Computed values

compound, symmetry, system, functional, remark, formation energy [eV]
Y2Pt2Pd4B, "I4/mmm, tetragonal", "neutral hydrogen interstitial, 36-atom cell, μ_i = μ_i(pure element)", PBEsol, -, 0.61
HgZnTe2, "Pna2_1, orthorhombic", "neutral zinc-on-mercury antisite, 32-atom cell, μ_i = μ_i(pure element)", r²SCAN, -, -0.66
Sr3Au4Al2, "C2/m, monoclinic", "neutral interstitial strontium, 27-atom cell, μ_i = μ_i(pure element)", PBEsol, -, 1.64
CaRuGa2, "R-3m, rhombohedral", "neutral vacant ruthenium site, 32-atom cell, μ_i = μ_i(pure element)", SOGGA, doubtful: it includes the strain energy of another functional's geometry, 0.66
ScTaAl4, F-43m, "neutral Ta vacancy, 24-atom cell, from the pure elements", r²SCAN+rVV10, doubtful: it includes the strain energy of another functional's geometry, 1.81
CdZnSSe, "R3m, rhombohedral", "neutral vacant selenium site (site 3 of 4), 48-atom cell, μ_i = μ_i(pure element)", MACE-MPA-0 (machine-learned potential), -, 1.96
Ca3La3Pd4, "C2, monoclinic", "neutral lanthanum-on-palladium antisite (site 3 of 3), 30-atom cell, μ_i = μ_i(pure element)", optB88-vdW, doubtful: it includes the strain energy of another functional's geometry, 3.30
CoGeTe, "Pbca, orthorhombic", "neutral tellurium-on-cobalt antisite, 24-atom cell, μ_i = μ_i(pure element)", LDA, doubtful: it includes the strain energy of another functional's geometry, 2.56